Simulation summary

GGA-PBEsol predicts that Pb$_3$Zr$_2$TiO$_9$ (Pm, #6) (-0.8% equibiaxial strain in (010)) has a V/N of 13.7 Å3/atom. r²SCAN predicts that Cu5Ge2 (R-3m) (remark: doubtful: it includes the strain energy of another functional's geometry) has a formation energy from the elements of 0.08 eV/atom.